DFT results

r2SCAN meta-GGA run on YPd6Cu6 [Immm] finished: mean Bader basin volume (Y) = 14.1 Å³, mean Bader basin volume (Pd) = 16.9 Å³, mean Bader basin volume (Cu) = 11.5 Å³
r2SCAN meta-GGA run on Ca3Au4Ga4 [Immm] finished: mean Bader basin volume (Ca) = 14.3 Å³, mean Bader basin volume (Au) = 28.0 Å³, mean Bader basin volume (Ga) = 20.4 Å³
r2SCAN+rVV10 run on C8H16Cl3N4S2Sb [P-1] finished: mean Bader basin volume (N) = 13.5 Å³, mean Bader basin volume (H) = 5.9 Å³, mean Bader basin volume (Sb) = 22.9 Å³, mean Bader basin volume (C) = 7.6 Å³, mean Bader basin volume (S) = 27.7 Å³, mean Bader basin volume (Cl) = 33.2 Å³
r2SCAN+rVV10 run on Ag2PuI6 [R3] finished: mean Bader basin volume (Ag) = 20.3 Å³, mean Bader basin volume (Pu) = 20.9 Å³, mean Bader basin volume (I) = 43.5 Å³
r2SCAN meta-GGA run on BaMgCr2O8 [P-3m1] finished: mean Bader basin volume (Ba) = 23.9 Å³, mean Bader basin volume (Mg) = 4.6 Å³, mean Bader basin volume (Cr) = 7.2 Å³, mean Bader basin volume (O) = 17.0 Å³
r2SCAN meta-GGA run on Eu2(HPO3)3 [P-1] finished: mean Bader basin volume (Eu) = 15.1 Å³, mean Bader basin volume (H) = 9.7 Å³, mean Bader basin volume (P) = 3.7 Å³, mean Bader basin volume (O) = 16.9 Å³
r2SCAN+rVV10 run on Pr7C3Br10 [P-1] finished: mean Bader basin volume (Pr) = 21.5 Å³, mean Bader basin volume (C) = 15.6 Å³, mean Bader basin volume (Br) = 38.2 Å³
r2SCAN meta-GGA run on Ag2GeO2F2 [C2/m] finished: mean Bader basin volume (Ag) = 16.9 Å³, mean Bader basin volume (Ge) = 6.0 Å³, mean Bader basin volume (O) = 11.4 Å³, mean Bader basin volume (F) = 11.2 Å³
r2SCAN meta-GGA run on Pd6Pt3Zn [P2_1/m] finished: mean Bader basin volume (Pd) = 14.6 Å³, mean Bader basin volume (Pt) = 16.5 Å³, mean Bader basin volume (Zn) = 10.9 Å³
r2SCAN+U run on FrNp2O6 [P-1] finished: mean Bader basin volume (Fr) = 45.8 Å³, mean Bader basin volume (Np) = 15.0 Å³, mean Bader basin volume (O) = 16.8 Å³
r2SCAN meta-GGA run on Mo2MnGaN [P4/mmm] finished: mean Bader basin volume (Mo) = 15.2 Å³, mean Bader basin volume (Mn) = 10.9 Å³, mean Bader basin volume (Ga) = 15.6 Å³, mean Bader basin volume (N) = 8.4 Å³
r2SCAN+U run on MnFeSi2O6 [C2/c] finished: mean Bader basin volume (Mn) = 9.8 Å³, mean Bader basin volume (Fe) = 11.5 Å³, mean Bader basin volume (Si) = 2.8 Å³, mean Bader basin volume (O) = 14.7 Å³
r2SCAN meta-GGA run on ScCo6Ge4 [P-6m2] finished: mean Bader basin volume (Sc) = 11.0 Å³, mean Bader basin volume (Co) = 12.0 Å³, mean Bader basin volume (Ge) = 14.7 Å³
r2SCAN meta-GGA run on MgZnSi2O6 orthopyroxene finished: mean Bader basin volume (Mg) = 4.7 Å³, mean Bader basin volume (Zn) = 10.2 Å³, mean Bader basin volume (Si) = 2.8 Å³, mean Bader basin volume (O) = 14.6 Å³
r2SCAN meta-GGA run on SrMoO3(HAsO4)·H2O [C2/c] finished: mean Bader basin volume (Sr) = 17.4 Å³, mean Bader basin volume (Mo) = 9.4 Å³, mean Bader basin volume (H) = 2.2 Å³, mean Bader basin volume (As) = 7.3 Å³, mean Bader basin volume (O) = 16.0 Å³
r2SCAN+rVV10 run on EuGeS3 [P-1] finished: mean Bader basin volume (Eu) = 20.9 Å³, mean Bader basin volume (Ge) = 12.9 Å³, mean Bader basin volume (S) = 29.6 Å³
r2SCAN+rVV10 run on NaCl-type NdBi finished: mean Bader basin volume (Nd) = 22.7 Å³, mean Bader basin volume (Bi) = 45.0 Å³
r2SCAN meta-GGA run on Sc4MgRh5 [P4/mmm] finished: mean Bader basin volume (Sc) = 10.0 Å³, mean Bader basin volume (Mg) = 5.4 Å³, mean Bader basin volume (Rh) = 23.3 Å³
r2SCAN+rVV10 run on C14H14N4O2 [P-1] finished: mean Bader basin volume (C) = 9.1 Å³, mean Bader basin volume (H) = 6.3 Å³, mean Bader basin volume (O) = 18.0 Å³, mean Bader basin volume (N) = 11.4 Å³
r2SCAN+rVV10 run on ZnSnSb2 [P-4m2] finished: mean Bader basin volume (Zn) = 18.9 Å³, mean Bader basin volume (Sn) = 30.3 Å³, mean Bader basin volume (Sb) = 37.5 Å³
r2SCAN meta-GGA run on Sr3Ga2Ge4 [C2/m] finished: mean Bader basin volume (Sr) = 20.1 Å³, mean Bader basin volume (Ga) = 19.9 Å³, mean Bader basin volume (Ge) = 30.3 Å³
r2SCAN meta-GGA run on PdAm(IO3)4 [P1] finished: mean Bader basin volume (Pd) = 21.5 Å³, mean Bader basin volume (Am) = 18.2 Å³, mean Bader basin volume (I) = 17.1 Å³, mean Bader basin volume (O) = 15.1 Å³
r2SCAN meta-GGA run on Sr4HfO6 [R-3c] finished: mean Bader basin volume (Sr) = 17.1 Å³, mean Bader basin volume (Hf) = 9.7 Å³, mean Bader basin volume (O) = 15.7 Å³
r2SCAN meta-GGA run on YAsO4 [P21/c] finished: mean Bader basin volume (Y) = 12.4 Å³, mean Bader basin volume (As) = 7.4 Å³, mean Bader basin volume (O) = 13.6 Å³